formula & symmetry & functional & result \\
\hline
YAgAu$_2$Al$_2$ & P$\bar{3}$m1 & r2SCAN & real permittivity ε′ at 633 nm -9.3; ε$_2$ at 633 nm 12 \\
LaEuCuS$_3$ & Pnma & r2SCAN & E$_{form}$ -1.97 eV per atom \\